Calculated properties

Compound  Symmetry  System  Theory  Result
TiGe  P4/mmm  -  SG4  mean density of states in a window of roughly ±0.2 eV centred on EF 0.591 states/eV per atom; mean carrier speed at the Fermi energy 4.292 10⁵ m/s
CrAl2  P6/mmm  -  r2SCAN meta-GGA  mean density of states in a window of roughly ±0.2 eV centred on EF 0.605 states/eV per atom
rutile tantalum(IV) oxide  P4_2/mnm  -  optB86b-vdW  mean density of states in a window of roughly ±0.2 eV centred on EF 0.384 states/eV per atom
ZrHfSi  I4/mmm  -  DFT (PBEsol)  mean density of states in a window of roughly ±0.2 eV centred on EF 0.587 states/eV per atom; Hill-averaged shear modulus GH 69.16 GPa; isotropic Young's modulus in the Voigt–Reuss–Hill (VRH) scheme 177.5 GPa; elastic stiffness coefficient c11 187.1 GPa; elastic stiffness coefficient c12 136.1 GPa; elastic stiffness coefficient c13 72.31 GPa
Ti3TaTl2C2  P3m1  6 GPa  MS0  mean density of states in a window of roughly ±0.2 eV centred on EF 0.337 states/eV per atom
Ir2NiCuAl6  Amm2  at 10 GPa  DFT (PBEsol)  mean density of states in a window of roughly ±0.2 eV centred on EF 0.320 states/eV per atom
Ca2Cu3Ga  R-3m  -  r2SCAN+rVV10  mean density of states in a window of roughly ±0.2 eV centred on EF 0.510 states/eV per atom
LuCu2GeP  I4mm  -  MS-B86bl  mean density of states in a window of roughly ±0.2 eV centred on EF 0.438 states/eV per atom
SrCaPd2Al4Si2  C2  biaxially strained by -1.2% in the (100) plane  r2SCAN+rVV10+SOC  mean density of states in a window of roughly ±0.2 eV centred on EF 0.264 states/eV per atom
InAlPSb  P2_1/m  (001) biaxial strain, ε∥ = +2%, ε⊥ = 0  HSE12s  mean density of states in a window of roughly ±0.2 eV centred on EF 0.243 states/eV per atom; strain energy per atom 7.465 meV/atom; average in-plane stress (σxx + σyy)/2 (tensile > 0) 2.468 GPa
VTiTaGe3  Imm2  15 GPa  optB88-vdW  mean density of states in a window of roughly ±0.2 eV centred on EF 0.761 states/eV per atom
Sc4RuPd2Zn  R-3m  -  HSEsol  mean density of states in a window of roughly ±0.2 eV centred on EF 0.430 states/eV per atom